compound & space group & case & theory & distance between the film's outermost nuclei other than H [Å] & shortest distance between two atoms other than H [Å] \\
\hline
Ge3Si & R3m & (11-20) surface, film thickness: 8.0 Å, termination: H & PBE & 6.017 & 2.406 \\
SiSn & R-3m & (11-20) surface, 4.2 Å film, hydrogen-capped & PBE & 2.305 & 2.369 \\